DFT results

When V2Ir5Pd [Amm2] is calculated with r2SCAN meta-GGA, the EFG Vzz (Pd) is -2.03 ×10²¹ V/m², the asymmetry parameter of the electric field gradient at Pd is 0.91, the absolute value of the nuclear quadrupole coupling constant of palladium is 32.5 MHz and the highest Pd NQR frequency is 8.71 MHz. When HgAtF [P1̄] is calculated with r²SCAN+rVV10, the EFG Vzz (At) is 133 ×10²¹ V/m², the asymmetry parameter of the electric field gradient at At is 0.72, the EFG Vzz (F) is -6.29 ×10²¹ V/m² and the asymmetry parameter of the electric field gradient at F is 0.52. When BiPCl [C2/m] is calculated with r²SCAN+rVV10, the EFG Vzz (Cl) is 4.89 ×10²¹ V/m², the asymmetry parameter of the electric field gradient at Cl is 0.36, the absolute value of the nuclear quadrupole coupling constant of chlorine is 9.65 MHz and the highest Cl NQR frequency is 4.93 MHz. We ran r2SCAN meta-GGA on K₃BiHg₂O₆ [C2/m] and found that its EFG Vzz (Bi) is -50.1 ×10²¹ V/m², its asymmetry parameter of the electric field gradient at Bi is 0.05, its absolute value of the nuclear quadrupole coupling constant of bismuth is 511 MHz and its highest Bi NQR frequency is 85.2 MHz.